DFT results

compound, system, theory, remark, result
gas-phase reaction AlCl(OH)2 → AlCl(OH) + OH, -, PBE0-D3(BJ), not checked against measurements, bond dissociation enthalpy at 298 K 509.4 kJ/mol; reaction entropy at 298 K and 1 bar 156 J/(mol K)
gas-phase reaction MoOF3 → MoF3 + O, -, ωB97M-V//PBE0-D3(BJ), not checked against measurements, bond dissociation enthalpy at 298 K 566.0 kJ/mol; ΔGr at 298 K and 1 bar 529 kJ/mol; ΔGr at 500 K and 1 bar 502 kJ/mol; ΔGr at 700 K and 1 bar 476 kJ/mol
the gas-phase reaction WF5(OH) → WF4(OH) + F, -, ωB97M-V//PBE0-D3(BJ), -, bond dissociation enthalpy at 298 K 452.0 kJ/mol; ΔGr at 298 K and 1 bar 410 kJ/mol; ΔGr at 500 K and 1 bar 381 kJ/mol; ΔGr at 700 K and 1 bar 352 kJ/mol
the gas-phase reaction SiH2Et2 → SiH2Et + Et, -, PBE0-D3(BJ), -, bond dissociation enthalpy at 298 K 342.3 kJ/mol; reaction entropy at 298 K and 1 bar 196 J/(mol K)
gas-phase reaction InCl3(NH2Me) → InCl3 + MeNH2, -, PBE0-D3(BJ), this method missed its lab check, bond dissociation enthalpy at 298 K 133.4 kJ/mol; reaction entropy at 298 K and 1 bar 148 J/(mol K)
gas-phase reaction RhCp(CO)(NMe3) → RhCp(NMe3) + CO, -, r2SCAN-D4//PBE0-D3(BJ), not checked against measurements, bond dissociation enthalpy at 298 K 249.3 kJ/mol
the gas-phase reaction WF5Cl → WF5 + Cl, -, CCSD(T)//PBE0-D3(BJ), -, bond dissociation enthalpy at 298 K 314.4 kJ/mol
the gas-phase reaction TaCl4(SH) → TaCl4 + SH, -, CCSD(T)//PBE0-D3(BJ), not checked against measurements, bond dissociation enthalpy at 298 K 276.2 kJ/mol
gas-phase reaction WF5Br → WF5 + Br, -, ωB97M-V//PBE0-D3(BJ), -, bond dissociation enthalpy at 298 K 223.9 kJ/mol; ΔGr at 298 K and 1 bar 177 kJ/mol; ΔGr at 500 K and 1 bar 145 kJ/mol; ΔGr at 700 K and 1 bar 114 kJ/mol
gas-phase reaction Mo(PhEt)(CO)3 → Mo(CO)3 + PhEt, PhEt: ethylbenzene, ωB97M-V//PBE0-D3(BJ), not checked against measurements, bond dissociation enthalpy at 298 K 270.1 kJ/mol; ΔGr at 298 K and 1 bar 214 kJ/mol; ΔGr at 500 K and 1 bar 174 kJ/mol; ΔGr at 700 K and 1 bar 135 kJ/mol
gas-phase reaction Cr(CO)5(PEt3) → Cr(CO)4(PEt3) + CO, -, ωB97M(2)//PBE0-D3(BJ), this method missed its lab check, bond dissociation enthalpy at 298 K 195.4 kJ/mol
the gas-phase reaction Mo(NtBu)2Me2 → Mo(NtBu)2Me + Me, -, ωB97M-V//PBE0-D3(BJ), -, bond dissociation enthalpy at 298 K 289.0 kJ/mol; ΔGr at 298 K and 1 bar 239 kJ/mol; ΔGr at 500 K and 1 bar 205 kJ/mol; ΔGr at 700 K and 1 bar 171 kJ/mol
gas-phase reaction Ti(NH2)3(NMe2) → Ti(NH2)3 + NMe2, -, CCSD(T)//PBE0-D3(BJ), not checked against measurements, bond dissociation enthalpy at 298 K 329.9 kJ/mol
gas-phase reaction Mo(CO)5(PF3) → Mo(CO)5 + PF3, -, ωB97M(2)//PBE0-D3(BJ), this method missed its lab check, bond dissociation enthalpy at 298 K 166.6 kJ/mol
the gas-phase reaction B(NH2)2(NMe2) → B(NH2)2 + NMe2, -, PBE0-D3(BJ), not checked against measurements, bond dissociation enthalpy at 298 K 447.2 kJ/mol; reaction entropy at 298 K and 1 bar 182 J/(mol K)
gas-phase reaction BeBr2 → BeBr + Br, -, ωB97M(2)//PBE0-D3(BJ), not checked against measurements, bond dissociation enthalpy at 298 K 463.0 kJ/mol
gas-phase reaction Fe(mmp)3 → Fe(mmp)2 + mmp, mmp: 1-methoxy-2-methyl-2-propoxo, r2SCAN-D4//PBE0-D3(BJ), not checked against measurements, bond dissociation enthalpy at 298 K 279.6 kJ/mol
gas-phase reaction Ni(vtms)(CO)3 → Ni(vtms)(CO)2 + CO, vtms: vinyltrimethylsilane, CCSD(T)//PBE0-D3(BJ), -, bond dissociation enthalpy at 298 K 76.7 kJ/mol
gas-phase reaction TiMe(OMe)3 → Ti(OMe)3 + Me, -, PBE0-D3(BJ), -, bond dissociation enthalpy at 298 K 232.9 kJ/mol; reaction entropy at 298 K and 1 bar 190 J/(mol K)
gas-phase reaction Ta(NMe2)2 → Ta(NMe2) + NMe2, -, CCSD(T)//PBE0-D3(BJ), not checked against measurements; the program warned about an electronic state, bond dissociation enthalpy at 298 K 409.8 kJ/mol
gas-phase reaction NbHF4 → NbF4 + H, -, PBE0-D3(BJ), not checked against measurements, bond dissociation enthalpy at 298 K 221.9 kJ/mol; reaction entropy at 298 K and 1 bar 117 J/(mol K)
gas-phase reaction YCl3 → YCl2 + Cl, -, ωB97M-V//PBE0-D3(BJ), not checked against measurements, bond dissociation enthalpy at 298 K 520.6 kJ/mol; ΔGr at 298 K and 1 bar 481 kJ/mol; ΔGr at 500 K and 1 bar 452 kJ/mol; ΔGr at 700 K and 1 bar 423 kJ/mol
gas-phase reaction CoF3 → CoF2 + F, -, ωB97M-V//PBE0-D3(BJ), "unsure, as CCSD(T) disagrees", bond dissociation enthalpy at 298 K 276.2 kJ/mol; ΔGr at 298 K and 1 bar 243 kJ/mol; ΔGr at 500 K and 1 bar 220 kJ/mol; ΔGr at 700 K and 1 bar 196 kJ/mol
gas-phase reaction Hf(NHEt)(NMe2)3 → Hf(NMe2)3 + NHEt, -, CCSD(T)//PBE0-D3(BJ), not checked against measurements, bond dissociation enthalpy at 298 K 418.1 kJ/mol
gas-phase reaction Co(CO)2(NO)(NCMe) → Co(CO)2(NO) + MeCN, NCMe: acetonitrile, ωB97M(2)//PBE0-D3(BJ), this method missed its lab check, bond dissociation enthalpy at 298 K 138.3 kJ/mol
gas-phase reaction In(nPr)Cl2 → InCl2 + nPr, -, PBE0-D3(BJ), not checked against measurements, bond dissociation enthalpy at 298 K 239.2 kJ/mol; reaction entropy at 298 K and 1 bar 181 J/(mol K)
the gas-phase reaction BMe2(OtBu) → BMe2 + OtBu, -, r2SCAN-D4//PBE0-D3(BJ), not checked against measurements, bond dissociation enthalpy at 298 K 525.8 kJ/mol
gas-phase reaction MoF2(OH)3 → MoF(OH)3 + F, -, r2SCAN-D4//PBE0-D3(BJ), -, bond dissociation enthalpy at 298 K 463.8 kJ/mol
gas-phase reaction Mo(CO)5(py) → Mo(CO)4(py) + CO, py: pyridine, ωB97M(2)//PBE0-D3(BJ), this method missed its lab check, bond dissociation enthalpy at 298 K 153.9 kJ/mol
gas-phase reaction Mg(mmp)2 → Mg(mmp) + mmp, mmp: 1-methoxy-2-methyl-2-propoxo, CCSD(T)//PBE0-D3(BJ), not checked against measurements, bond dissociation enthalpy at 298 K 501.9 kJ/mol
gas-phase reaction AsEt3 → AsEt2 + Et, -, CCSD(T)//PBE0-D3(BJ), -, bond dissociation enthalpy at 298 K 263.3 kJ/mol
the gas-phase reaction AlMeCl2(AsH3) → AlMeCl2 + AsH3, -, PBE0-D3(BJ), this method missed its lab check, bond dissociation enthalpy at 298 K 53.1 kJ/mol; reaction entropy at 298 K and 1 bar 135 J/(mol K)